Computed values

| Crystal | Space group | Method | Frequency of the lowest Γ-point optical mode (negative values denote imaginary frequencies) [cm^-1] |
|---|---|---|---|
| Pd5Ni | P-3m1 | MEAM (force field) | 48.76 |